Calculated properties

Calculations on an In atom (bonded to 6 O; 3.48 Å from the defect) at interstitial H (charge -1; as a hydroxyl; nearest metals Zn at 2.6 Å, In at 2.6 Å, In at 2.7 Å, Ga at 2.8 Å and Ga at 3.1 Å) in a-InGaZnO (In:Ga:Zn = 4:2:3) with r²SCAN (remark: such values missed their lab check, which had only other elements; a learned potential made the glass; it may ionize in a larger cell; metals trap two of the electrons, and in HSE06 such forms are almost never as stable as charge +1) yield an indium-115 quadrupolar coupling C_Q of -280 MHz and a quadrupolar asymmetry of 0.46.
With r²SCAN, we obtain for an In atom (bonded to 5 O; to 6 O without the defect; 2.14 Å from the defect) at an O vacancy (charge 0; the missing O was bonded to 1 In, 2 Ga and 1 Zn; nearest metals Ga at 1.6 Å, In at 2.1 Å, Ga at 2.2 Å, Zn at 2.5 Å and Ga at 2.9 Å) in low-density amorphous structure of InGaZnO4 at 4.75 grams per cubic centimetre (remark: such values missed their lab check, which had only other elements; a learned potential made the glass) an indium-115 quadrupolar coupling C_Q of -175 MHz and a quadrupolar asymmetry of 0.69.
Calculations on an In atom (bonded to 6 O; 3.67 Å from the defect) at an O vacancy (charge +2; the missing O was bonded to 3 In and 1 Zn; nearest metals In at 2.4 Å, In at 2.5 Å, In at 2.6 Å, Zn at 2.8 Å and In at 3.5 Å) in a-InGaZnO (In:Ga:Zn = 3:1:2) with HSE06 on r2SCAN geometries (remark: such values missed their lab check, which had only other elements; a learned potential made the glass) yield an indium-115 quadrupolar coupling C_Q of -111 MHz.
Calculations on an In atom (bonded to 6 O at 2.05 to 2.47 Å) in a-InGaZnO (In:Ga:Zn = 3:1:1) (defect-free, quenched sample 1) with r²SCAN (remark: such values missed their lab check, which had only other elements; a learned potential made the glass) yield an indium-115 quadrupolar coupling C_Q of 290 MHz and a quadrupolar asymmetry of 0.83.
Calculations on an In atom (bonded to 6 O; 2.69 Å from the defect) at an O vacancy holding one H (charge +1; as H on metal; the missing O was bonded to 4 In; nearest metals In at 2.2 Å, In at 2.3 Å, In at 2.5 Å, In at 2.7 Å and Zn at 2.9 Å) in amorphous In-Zn-O with In:Zn = 5:1 with r²SCAN (remark: such values missed their lab check, which had only other elements; a learned potential made the glass; the sign means little, as η is near 1) yield an indium-115 quadrupolar coupling C_Q of 120 MHz and a quadrupolar asymmetry of 0.97.
Calculations on an In atom (bonded to 6 O at 2.06 to 2.38 Å) in a-InGaZnO (In:Ga:Zn = 10:1:1) (defect-free, quenched sample 1) with r²SCAN (remark: such values missed their lab check, which had only other elements; a learned potential made the glass) yield an indium-115 quadrupolar coupling C_Q of 233 MHz and a quadrupolar asymmetry of 0.75.
With r²SCAN, we obtain for an In atom (bonded to 5 O at 2.01 to 2.27 Å) in a-InGaZnO (In:Ga:Zn = 2:1:1) (defect-free, quenched sample 5) (remark: such values missed their lab check, which had only other elements; a learned potential made the glass) an indium-115 quadrupolar coupling C_Q of -309 MHz and a quadrupolar asymmetry of 0.39.
Calculations on an In atom (bonded to 6 O at 2.08 to 2.51 Å) in amorphous In2O3 (defect-free, quenched sample 2) with r2SCAN with semicore states (remark: such values missed their lab check, which had only other elements; a learned potential made the glass) yield an indium-115 quadrupolar coupling C_Q of 231 MHz.
Calculations on an In atom (bonded to 5 O; to 6 O without the defect; 2.58 Å from the defect) at an O vacancy (charge +2; the missing O was bonded to 3 In and 1 Ga; nearest metals In at 2.2 Å, Ga at 2.3 Å, In at 2.5 Å, In at 2.6 Å and Ga at 3.8 Å) in amorphous In-Ga-O with In:Ga = 1:1 with HSE06 on r2SCAN geometries (remark: such values missed their lab check, which had only other elements; a learned potential made the glass) yield an indium-115 quadrupolar coupling C_Q of 279 MHz.
With LAK on r2SCAN geometries, we obtain for an In atom (bonded to 6 O at 2.08 to 2.44 Å) in a-InGaZnO (In:Ga:Zn = 4:1:1) (defect-free, quenched sample 4) (remark: such values missed their lab check, which had only other elements; a learned potential made the glass; the sign means little, as η is near 1) an indium-115 quadrupolar coupling C_Q of 186 MHz.
With HSE06 on r2SCAN geometries, we obtain for an In atom (bonded to 5 O at 2.06 to 2.20 Å) (the higher in coupling of 2 such) in amorphous In-Ga-Zn oxide (In:Ga:Zn = 2:2:1) (defect-free, quenched sample 5) (remark: such values missed their lab check, which had only other elements; a learned potential made the glass) an indium-115 quadrupolar coupling C_Q of 173 MHz.
Calculations on an In atom (bonded to 5 O at 2.07 to 2.27 Å) in amorphous In-Ga-O with In:Ga = 3:1 (defect-free, quenched sample 2) with LAK on r2SCAN geometries (remark: such values missed their lab check, which had only other elements; a learned potential made the glass) yield an indium-115 quadrupolar coupling C_Q of -161 MHz.
With r²SCAN, we obtain for an In atom (bonded to 6 O; 2.48 Å from the defect) at interstitial H (charge -1; as H on metal; nearest metals In at 1.8 Å, In at 2.2 Å, In at 2.5 Å, In at 3.0 Å and In at 3.2 Å) in amorphous In-Ga-O with In:Ga = 2:1 (remark: such values missed their lab check, which had only other elements; a learned potential made the glass; usually not the lowest form at this charge; includes a lasting rearrangement of the glass; the sign means little, as η is near 1) an indium-115 quadrupolar coupling C_Q of -302 MHz and a quadrupolar asymmetry of 0.93.
With r²SCAN, we obtain for an In atom (bonded to 5 O; 3.12 Å from the defect) at interstitial H (charge +1; as a hydroxyl; nearest metals Zn at 2.4 Å, Zn at 2.5 Å, Zn at 2.6 Å, Zn at 2.6 Å and Zn at 2.7 Å) in amorphous In-Zn oxide (In:Zn = 1:5) (remark: such values missed their lab check, which had only other elements; a learned potential made the glass; includes a lasting rearrangement of the glass) an indium-115 quadrupolar coupling C_Q of -109 MHz and a quadrupolar asymmetry of 0.32.
Calculations on an In atom (bonded to 5 O at 2.03 to 2.51 Å) in a-InGaZnO (In:Ga:Zn = 5:1:3) (defect-free, quenched sample 3) with r²SCAN (remark: such values missed their lab check, which had only other elements; a learned potential made the glass) yield an indium-115 quadrupolar coupling C_Q of -334 MHz and a quadrupolar asymmetry of 0.50.
Calculations on an In atom (bonded to 5 O at 2.05 to 2.26 Å) in amorphous In-Ga-O with In:Ga = 1:2 (defect-free, quenched sample 1) with LAK on r2SCAN geometries (remark: such values missed their lab check, which had only other elements; a learned potential made the glass) yield an indium-115 quadrupolar coupling C_Q of 271 MHz.
With HSE06 on r2SCAN geometries, we obtain for an In atom (bonded to 5 O; 3.97 Å from the defect) at an O vacancy holding two H (charge +2; as one H on metal and a hydroxyl; the missing O was bonded to 4 In; nearest metals In at 1.9 Å, In at 2.2 Å, In at 2.3 Å, In at 2.3 Å and Zn at 3.5 Å) in amorphous In-Zn-O with In:Zn = 1:1 (remark: such values missed their lab check, which had only other elements; a learned potential made the glass) an indium-115 quadrupolar coupling C_Q of 220 MHz.
Calculations on an In atom (bonded to 5 O at 2.05 to 2.18 Å) in amorphous In-Zn-O with In:Zn = 1:3 (defect-free, quenched sample 3) with LAK on r2SCAN geometries (remark: such values missed their lab check, which had only other elements; a learned potential made the glass) yield an indium-115 quadrupolar coupling C_Q of 117 MHz.
Calculations on an In atom (bonded to 6 O; 3.29 Å from the defect) at interstitial H (charge -1; as H on metal; nearest metals In at 1.8 Å, Ga at 2.4 Å, Zn at 2.6 Å, Zn at 2.7 Å and Ga at 3.3 Å) in amorphous In-Ga-Zn oxide (In:Ga:Zn = 1:1:4) with r²SCAN (remark: such values missed their lab check, which had only other elements; a learned potential made the glass; usually not the lowest form at this charge) yield an indium-115 quadrupolar coupling C_Q of 199 MHz and a quadrupolar asymmetry of 0.18.
Calculations on an In atom (with a share of the trapped electrons; neighbours O at 2.08, 2.12, 2.25 and 2.31 Å; nearest metal In at 2.93 Å; 2.76 Å from the defect) at interstitial H (charge -1; as a hydroxyl; nearest metals Zn at 2.4 Å, Ga at 2.5 Å, Ga at 2.6 Å, In at 2.8 Å and Ga at 2.8 Å) in a-InGaZnO (In:Ga:Zn = 2:1:2) with HSE06 on r2SCAN geometries (remark: such values missed their lab check, which had only other elements; a learned potential made the glass; the structure isn't a minimum in HSE06; it may ionize in a larger cell; metals trap two of the electrons, and in HSE06 such forms are almost never as stable as charge +1; includes a lasting rearrangement of the glass; the sign means little, as η is near 1) yield an indium-115 quadrupolar coupling C_Q of 220 MHz and a quadrupolar asymmetry of 0.84.
With r²SCAN, we obtain for an In atom (bonded to 6 O; to 5 O without the defect; 2.76 Å from the defect) at an O vacancy holding two H (charge +2; as one H on metal and a hydroxyl; the missing O was bonded to 2 In and 2 Zn; nearest metals In at 2.0 Å, Zn at 2.5 Å, In at 2.8 Å, Zn at 3.1 Å and Zn at 3.5 Å) in a-InGaZnO (In:Ga:Zn = 1:1:2) (remark: such values missed their lab check, which had only other elements; a learned potential made the glass) an indium-115 quadrupolar coupling C_Q of 253 MHz and a quadrupolar asymmetry of 0.49.
With LAK on r2SCAN geometries, we obtain for an In atom (neighbours O at 2.08, 2.16, 2.18, 2.18 and 2.28 Å; H at 1.94 Å; nearest metal Ga at 3.09 Å; 1.94 Å from the defect) at an O vacancy holding one H (charge -1; as H on metal; the missing O was bonded to 3 In and 1 Ga; nearest metals Ga at 2.0 Å, In at 2.3 Å, In at 2.3 Å, In at 2.8 Å and Zn at 3.5 Å) in a-InGaZnO (In:Ga:Zn = 3:2:1) (remark: such values missed their lab check, which had only other elements; a learned potential made the glass; it may ionize in a larger cell; metals trap two of the electrons, and in HSE06 such forms are almost never as stable as charge +1; includes a lasting rearrangement of the glass) an indium-115 quadrupolar coupling C_Q of 158 MHz and a quadrupolar asymmetry of 0.57.
Calculations on an In atom (bonded to 5 O at 2.08 to 2.27 Å) in amorphous In-Zn-O with In:Zn = 2:1 (defect-free, quenched sample 2) with r2SCAN with semicore states (remark: such values missed their lab check, which had only other elements; a learned potential made the glass) yield an indium-115 quadrupolar coupling C_Q of 313 MHz.